{"formula": "near-interface Si vacancy at nitrided SiO2 on the polar faces of 4H-SiC", "case": "3.8 Å into the 4H-SiC from interface 2, the C face, (000-1), of 4H-SiC against nitrided SiO2, at a site bonded to 4 C", "xc": "HISS", "remark": "one site in one model; the defect moves or rebonds away from this site; the same calculation in HSE06 missed its lab check", "effective correlation energy U (charge -1) [eV]": 0.94}
{"formula": "Hf on Si's site near the interface of HfO2 on Si(001)", "case": "1.3 Å into the Si from interface 2, the lower (001) face of Si against HfO2, at a site bonded to 4 Si", "xc": "HSE06", "remark": "one site in one model; includes a wider rearrangement of the stack; not converged with the cell's size; its depth differs with its charge", "effective correlation energy U (charge +1) [eV]": -1.09}
{"formula": "gallium vacancy near the heterointerface of pseudomorphic Al0.25Ga0.75N grown on GaN(0001)", "case": "Al0.25Ga0.75N side of interface 2, which is the N-polar (000-1) face of GaN, 6.1 Å in, 4 N nearest neighbours", "xc": "r2SCAN", "remark": "one site in one model; the same calculation in HSE06 missed its lab check", "effective correlation energy U (charge -1) [eV]": 0.36, "effective correlation energy U (charge -2) [eV]": 0.39}
{"formula": "interstitial H near the interface of HfO2/SiO2 on Si0.5Ge0.5(001) strained to Si", "case": "0.6 Å into the amorphous SiO2 from interface 1, the upper (001) face of Si0.5Ge0.5 against SiO2, bonded to 1 Ge + 1 Si at charge +1, bonded to 1 Si at charge -1", "xc": "HSE06", "remark": "one site in one model; its rebonding leaves an atom further out short of a bond; its depth differs with its charge; this method missed its lab check", "effective correlation energy U (charge 0) [eV]": 0.09}
{"formula": "Ga-on-As substitution close to the interface of a pseudomorphic In0.5Ga0.5As layer on InP(001)", "case": "1.0 Å from interface 1 on the In0.5Ga0.5As side, at a site with 1 Ga and 3 In nearest neighbours", "xc": "TASK", "remark": "one site in one model; not converged with the cell's size; the same calculation in HSE06 missed its lab check", "effective correlation energy U (charge +1) [eV]": 0.24, "effective correlation energy U (charge 0) [eV]": 0.53, "effective correlation energy U (charge -1) [eV]": 0.47}
{"formula": "O vacancy near the interface of SiO2 deposited on the polar faces of Al0.25Ga0.75N", "case": "d = 3.6 Å into a-SiO2 from the metal-polar (0001) Al0.25Ga0.75N interface (#1), 2 Si nearest neighbours", "xc": "TASK", "remark": "one site in one model; the same calculation in HSE06 missed its lab check", "effective correlation energy U (charge +1) [eV]": 0.11}
{"formula": "O interstitial close to the Si(001)/Si2N2O interface", "case": "0.6 Å deep in the Si from interface 2, bonds to 2 Si at charge 0 vs. 2 Si at charge -2", "xc": "TASK", "remark": "one site in one model; its rebonding leaves an atom further out short of a bond; the defect moves or rebonds away from this site; the same calculation in HSE06 missed its lab check", "effective correlation energy U (charge -1) [eV]": -4.34}
{"formula": "a Si vacancy near the interface of SiO2 on relaxed Si0.75Ge0.25(001)", "case": "7.9 Å into the Si0.75Ge0.25 from interface 1, at a site bonded to 1 Ge + 3 Si", "xc": "HSE06", "remark": "one site in one model; this method missed its lab check", "effective correlation energy U (charge +1) [eV]": 0.26}
{"formula": "oxygen interstitial close to the amorphous Al2O3/amorphous SiO2 interface", "case": "distance to interface 1 = 4.7 Å, in a-Al2O3, local coordination 2 Al + 1 O at q = +1, 3 Al at q = -2", "xc": "r2SCAN", "remark": "one site in one model; includes a wider rearrangement of the stack; the defect moves or rebonds away from this site; not converged with the cell's size; its depth differs with its charge; the same calculation in HSE06 missed its lab check", "effective correlation energy U (charge -1) [eV]": -0.51}
{"formula": "As vacancy near the interface of In0.5Al0.5As strained in-plane to the In0.5Ga0.5As(001) lattice", "case": "3.7 Å from interface 1 on the In0.5Ga0.5As side, at a site with 2 Ga and 2 In nearest neighbours", "xc": "HSE06", "remark": "one site in one model; the defect moves or rebonds away from this site; not converged with the cell's size; this method missed its lab check", "effective correlation energy U (charge -2) [eV]": -0.18}
{"formula": "oxygen interstitial close to the amorphous HfO2/amorphous In2O3 interface", "case": "0.0 Å inside amorphous HfO2 from interface 1, 1×Hf + 2×O bonding in charge state +2, 2×Hf + 1×In in charge state -2", "xc": "TASK", "remark": "one site in one model; not converged with the cell's size; the same calculation in HSE06 missed its lab check", "effective correlation energy U (charge +1) [eV]": 0.58, "effective correlation energy U (charge 0) [eV]": 0.99, "effective correlation energy U (charge -1) [eV]": -0.62}
{"formula": "W on Hf's site near the interface of monoclinic HfO2(001) on amorphous SiO2", "case": "1.1 Å into the monoclinic HfO2 from interface 2, at a site bonded to 7 O", "xc": "r2SCAN", "remark": "one site in one model; includes a wider rearrangement of the stack; the same calculation in HSE06 missed its lab check", "effective correlation energy U (charge -1) [eV]": -0.04, "effective correlation energy U (charge -2) [eV]": 0.62}
{"formula": "an O vacancy near the interface of amorphous ZrO2 on amorphous Al2O3", "case": "4.1 Å into the amorphous Al2O3 from interface 1, at a site bonded to 3 Al", "xc": "r2SCAN", "remark": "one site in one model; a nearby site is lower; a lower state of another sort isn't counted; includes a wider rearrangement of the stack; not converged with the cell's size; a lower structure may be missing; the same calculation in HSE06 missed its lab check", "effective correlation energy U (charge +1) [eV]": 0.35}
{"formula": "N vacancy near the interface of SiO2 deposited on the polar faces of GaN", "case": "GaN (000-1) N-face against SiO2, interface 2, 5.9 Å into GaN, site bonded to 4 Ga", "xc": "TASK", "remark": "one site in one model; the same calculation in HSE06 missed its lab check", "effective correlation energy U (charge +1) [eV]": 2.53, "effective correlation energy U (charge 0) [eV]": 0.06}
{"formula": "interstitial O near the interface of amorphous Al2O3 on amorphous InGa3Zn2O8", "case": "0.8 Å into the amorphous InGa3Zn2O8 from interface 1, bonded to 1 O + 1 Zn at charge +1, bonded to 1 Al + 1 Ga + 1 Zn at charge -2", "xc": "HSE06", "remark": "one site in one model; includes a wider rearrangement of the stack; the defect moves or rebonds away from this site; not converged with the cell's size; its depth differs with its charge; this method missed its lab check", "effective correlation energy U (charge -1) [eV]": -1.27}
{"formula": "interstitial O near the interface of amorphous HfO2 on amorphous In3GaZn2O8", "case": "5.4 Å into the amorphous In3GaZn2O8 from interface 2, bonded to 2 O at charge +2, bonded to 2 In + 1 Zn at charge -2", "xc": "HSE06", "remark": "one site in one model; its depth differs with its charge; this method missed its lab check", "effective correlation energy U (charge +1) [eV]": -0.35}
{"formula": "interstitial H near the interface of amorphous SiO2 on β-Ga2O3(-201)", "case": "5.9 Å into the amorphous SiO2 from interface 2, bonded to 1 O at charge +1, bonded to 1 Si at charge -1", "xc": "TASK", "remark": "one site in one model; includes a wider rearrangement of the stack; not converged with the cell's size; its depth differs with its charge; the same calculation in HSE06 missed its lab check", "effective correlation energy U (charge 0) [eV]": -3.02}
{"formula": "near-interface nitrogen vacancy in a-Al2O3/a-Si3N4", "case": "at a depth of 1.2 Å in amorphous Si3N4 from interface 2, 3-fold coordinated by Si", "xc": "HSE06", "remark": "one site in one model; the defect moves or rebonds away from this site; this method missed its lab check", "effective correlation energy U (charge 0) [eV]": -0.30}
{"formula": "N on O's site in amorphous In-Ga-Zn oxide (In:Ga:Zn = 5:1:6)", "case": "at an O site originally bonded to Ga at 1.82 Å, Zn at 1.85 Å, In at 2.06 Å", "xc": "DD-PBE0", "remark": "a learned potential made the glass; not checked against measurements, and a related check on crystals missed; a single hole may be bound too weakly; one site in one model", "effective correlation energy U [eV]": -0.22}
{"formula": "interstitial O near the interface of amorphous Al2O3 on amorphous In3GaZn2O8", "case": "2.2 Å into the amorphous Al2O3 from interface 1, bonded to 1 Al + 1 In + 1 O at charge +2, bonded to 2 Al + 1 In at charge -2", "xc": "HSE06", "remark": "one site in one model; not converged with the cell's size; this method missed its lab check", "effective correlation energy U (charge 0) [eV]": 0.84}
{"formula": "H interstitial close to the Si(001)/HfSiO4 interface", "case": "3.7 Å on the Si side of interface 1, the top Si(001) face under HfSiO4, coordinated by 2 Si at charge +1 and by 1 Si at charge -1", "xc": "TASK", "remark": "one site in one model; its depth differs with its charge; the same calculation in HSE06 missed its lab check", "effective correlation energy U (charge 0) [eV]": -0.73}
{"formula": "an N vacancy near the interface of Si3N4 on GaN(1-100)", "case": "4.4 Å into the GaN from interface 2, at a site bonded to 4 Ga", "xc": "HSE06", "remark": "one site in one model; this method missed its lab check", "effective correlation energy U (charge 0) [eV]": 0.09}
{"formula": "near-interface oxygen vacancy in a-HfO2/a-Al2O3", "case": "at a depth of 4.1 Å in amorphous Al2O3 from interface 1, 3-fold coordinated by Al", "xc": "r2SCAN", "remark": "one site in one model; a nearby site is lower; a lower state of another sort isn't counted; not converged with the cell's size; a lower structure may be missing; the same calculation in HSE06 missed its lab check", "effective correlation energy U (charge +1) [eV]": -0.38}
{"formula": "Ga on As's site near the interface of Al2O3 on cation-terminated In0.5Ga0.5As(001)", "case": "0.7 Å into the In0.5Ga0.5As from interface 2, the lower cation-terminated (001) face of In0.5Ga0.5As against Al2O3, at a site bonded to 2 Ga + 2 In", "xc": "HSE06", "remark": "one site in one model; includes a wider rearrangement of the stack; the defect moves or rebonds away from this site; not converged with the cell's size; this method missed its lab check", "effective correlation energy U (charge +1) [eV]": -0.24}
{"formula": "near-interfacial O vacancy in the Al2O3/InAs(001) heterostructure (In-terminated substrate)", "case": "4.5 Å into the amorphous Al2O3 from interface 2, the lower cation-terminated (001) face of InAs against Al2O3, at a site bonded to 3 Al", "xc": "r2SCAN", "remark": "one site in one model; includes a wider rearrangement of the stack; a nearby site is lower; a lower state of another sort isn't counted; a lower structure may be missing; the same calculation in HSE06 missed its lab check", "effective correlation energy U (charge +1) [eV]": -2.21}
{"formula": "interstitial O in amorphous In-Ga oxide (In:Ga = 3:1)", "case": "at a site where it rests at charge 0 as a peroxide ion, with O bonded to Ga at 2.04 Å, In at 2.14 Å, and O bonded to In at 2.16 Å, In at 2.32 Å, In at 2.40 Å", "xc": "r2SCAN", "remark": "a learned potential made the glass; not checked against measurements, and a related check on crystals missed; a single hole may be bound too weakly; one site in one model; includes a lasting rearrangement of the glass", "effective correlation energy U [eV]": -0.57}
{"formula": "a-In2O3 with interstitial O", "case": "site where the 0 charge state forms a peroxide anion, one O coordinated to three In at 2.17, 2.46 and 2.46 Å, the other to two In at 2.12 and 2.22 Å", "xc": "HSE06 (relaxed in HSE06)", "remark": "a learned potential made the glass; not checked against measurements, and a related check on crystals missed; one site in one model; may include the glass's own relaxation; includes a lasting rearrangement of the glass", "effective correlation energy U [eV]": -0.54}
{"formula": "substitutional Ga on the Si site near the interface of Si3N4 on the polar faces of Al0.25Ga0.75N", "case": "d = 5.6 Å into a-Si3N4 from the metal-polar (0001) Al0.25Ga0.75N interface (#1), 4 N nearest neighbours", "xc": "HISS", "remark": "one site in one model; includes a wider rearrangement of the stack; involves a charge at which the stack's own anions bond to each other; the same calculation in HSE06 missed its lab check", "effective correlation energy U (charge 0) [eV]": 0.68}
{"formula": "near-interface O vacancy in HfO2/Ge(001)", "case": "0.2 Å into the amorphous HfO2 from interface 2, the lower (001) face of Ge against HfO2, at a site bonded to 2 Ge + 1 Hf", "xc": "HSE06", "remark": "one site in one model; includes a wider rearrangement of the stack; this method missed its lab check", "effective correlation energy U (charge -1) [eV]": -0.75}
{"formula": "Ga-site Mg near the a-HfO2/a-InGa3Zn2O8 interface", "case": "at a depth of 0.5 Å in amorphous InGa3Zn2O8 from interface 2, 4-fold coordinated by O", "xc": "TASK", "remark": "one site in one model; involves a charge at which the stack's own anions bond to each other; the same calculation in HSE06 missed its lab check", "effective correlation energy U (charge 0) [eV]": -0.53}
{"formula": "S substituting for O near the interface of amorphous HfO2 on single-layer MoS2", "case": "at a depth of 1.4 Å in amorphous HfO2 from interface 2, 3-fold coordinated by Hf", "xc": "TASK", "remark": "one site in one model; a nearby site is lower; a lower state of another sort isn't counted; includes a wider rearrangement of the stack; its depth differs with its charge; the same calculation in HSE06 missed its lab check", "effective correlation energy U (charge +3) [eV]": -1.03}
{"formula": "a Si vacancy near the interface of Al2O3 on Si(001)", "case": "8.6 Å into the Si from interface 2, the lower (001) face of Si against Al2O3, at a site bonded to 4 Si", "xc": "HSE06", "remark": "one site in one model; a nearby site is lower; a lower state of another sort isn't counted; not converged with the cell's size; a broken-symmetry spin state; this method missed its lab check", "effective correlation energy U (charge -1) [eV]": 0.21}